Calculated properties

Compound, Case, Method, Remark, Shortest bond from adsorbate Cl to surface W [Å], Shortest bond from adsorbate Hf to surface O [Å], Largest change in Hf-Cl bond length on adsorption [Å]
"HfCl4 adsorbed on W(110), with half a layer of O in threefold hollows (2×1)", "coverage 0.88 per nm², intact", r2SCAN+rVV10, "partly dissociated, with a bond stretched by over 18%; at best metastable, as a reacted form is lower in r2SCAN+rVV10", 2.54, 2.08, 0.415